With r²SCAN+U, we obtain for CaMn(CO3)2 [R-3] a frequency of the highest phonon mode of 1555 1/cm, a highest long-wavelength LO phonon frequency ω<sub>LO</sub> of 1554 1/cm, a centroid of the phonon DOS of 546 1/cm, a Debye temperature from the mean phonon frequency of 1047 K, a widest phononic band gap of 314 1/cm and a vibrational zero-point energy of 101.5 meV atom⁻¹.
With r²SCAN+rVV10, we obtain for LiUO<sub>2</sub>(AsO<sub>4</sub>)·4H<sub>2</sub>O [P4/n] an rms displacement of Li along c at 298 K of 0.156 angstrom, a u<sub>rms</sub> of Li perpendicular to c at 298 K of 0.154 angstrom, an rms displacement of U along c at 298 K of 0.119 angstrom, a u<sub>rms</sub> of U perpendicular to c at 298 K of 0.094 angstrom, an rms displacement of H along c at 298 K of 0.194 angstrom and a u<sub>rms</sub> of H perpendicular to c at 298 K of 0.198 angstrom.
Calculations on Y<sub>5</sub>Ir<sub>3</sub> [P6<sub>3</sub>/mcm] with r²SCAN (remark: has imaginary modes; without LO-TO splitting) yield an ω<sub>max</sub>(Γ) of 232 1/cm.
Calculations on Mg<sub>5</sub>CoO<sub>6</sub> [C2/m] with r²SCAN+U yield a √⟨u²⟩ per Cartesian component for Mg at 298 K of 0.064 angstrom, a √⟨u²⟩ per Cartesian component for Co at 298 K of 0.060 angstrom and a √⟨u²⟩ per Cartesian component for O at 298 K of 0.064 angstrom.